{"formula": "Al7 In1 N8", "sg": "Cm", "case": "neutral missing indium atom, μ_In at the In-rich limit", "xc": "r²SCAN", "unrelaxed defect formation energy [eV]": 6.00, "change in total magnetization [Bohr magnetons]": 3}
{"formula": "monoclinic SrBiO3", "case": "neutral missing bismuth atom, Wyckoff position 2d at (0.5, 0, 0.5), in the Bi-rich limit", "xc": "r²SCAN", "unrelaxed defect formation energy [eV]": 7.44}
{"formula": "LaNi2AsN", "sg": "Cmcm", "case": "neutral As vacancy, As-rich", "xc": "r²SCAN", "unrelaxed defect formation energy [eV]": 3.41, "change in total magnetization [Bohr magnetons]": 0.0}
{"formula": "Ag2 F5", "sg": "P-1", "case": "neutral missing fluorine atom, 2i, frac. coords. 0.47 0.57 0.88, μ_F at the F-rich limit", "xc": "r²SCAN", "unrelaxed defect formation energy [eV]": 2.13, "change in total magnetization [Bohr magnetons]": 1}
{"formula": "Cd2 S1 Se2 Zn1", "sg": "Cmc2_1", "case": "neutral missing selenium atom, μ_Se at the Se-rich limit", "xc": "r2SCAN+rVV10", "unrelaxed defect formation energy [eV]": 4.05, "change in total magnetization [Bohr magnetons]": 0.0}
{"formula": "H1 Nd1 O1", "sg": "P4/nmm", "case": "neutral missing neodymium atom, 4e (0, 0, 0.5), Nd-rich environment", "xc": "r²SCAN", "unrelaxed defect formation energy [eV]": 13.33, "ΔM_tot (excluding 4f moments) [Bohr magnetons]": 1}
{"formula": "As4 Cd1 Ge2 Mg1", "sg": "I-4", "case": "neutral missing arsenic atom, μ_As at the As-rich limit", "xc": "r2SCAN+rVV10", "unrelaxed defect formation energy [eV]": 2.70}
{"formula": "Cu4 Ge2 Hf3", "sg": "P-62m", "case": "neutral missing copper atom, Wyckoff 1a, (x, y, z) = (0, 0, 0), Cu-rich chemical potentials", "xc": "r²SCAN", "unrelaxed defect formation energy [eV]": 1.46, "change in total magnetization [Bohr magnetons]": 0.0}
{"formula": "AlF3", "sg": "Pm-3m", "case": "neutral F vacancy, F-rich", "xc": "r²SCAN", "unrelaxed defect formation energy [eV]": 7.30, "change in total magnetization [Bohr magnetons]": 1}
{"formula": "CrRh3", "sg": "Pm-3m", "case": "neutral Cr vacancy, Cr-rich", "xc": "r²SCAN", "unrelaxed defect formation energy [eV]": 2.37, "change in total magnetization [Bohr magnetons]": 2.8}
{"formula": "Ge1 S1 Se1", "sg": "P2_1/c", "case": "neutral missing selenium atom, μ_Se at the Se-rich limit", "xc": "r2SCAN+rVV10", "unrelaxed defect formation energy [eV]": 2.62, "change in total magnetization [Bohr magnetons]": 0.0}
{"formula": "FeSi-type RuSi", "sg": "P213", "case": "neutral Ru vacancy, Ru-rich", "xc": "r²SCAN", "unrelaxed defect formation energy [eV]": 2.31, "change in total magnetization [Bohr magnetons]": 0.0}
{"formula": "O12 Sc1 Y7", "sg": "C2/c", "case": "neutral missing yttrium atom, 4e (0, 0.22, 0.25), Y-rich environment", "xc": "r²SCAN", "unrelaxed defect formation energy [eV]": 15.61, "change in total magnetization [Bohr magnetons]": 1}
{"formula": "Ca3 Ir4 Si4", "sg": "I-43m", "case": "neutral missing iridium atom, μ_Ir at the Ir-rich limit", "xc": "r²SCAN", "unrelaxed defect formation energy [eV]": 3.04, "change in total magnetization [Bohr magnetons]": 0.0}
{"formula": "Ge1 Si7", "sg": "P-43m", "case": "neutral missing germanium atom, μ_Ge at the Ge-rich limit", "xc": "r²SCAN", "unrelaxed defect formation energy [eV]": 4.15, "change in total magnetization [Bohr magnetons]": 0.0}
{"formula": "YAl3O6", "sg": "C2/c", "case": "neutral Y vacancy, Y-rich", "xc": "r²SCAN", "unrelaxed defect formation energy [eV]": 16.20, "change in total magnetization [Bohr magnetons]": 3}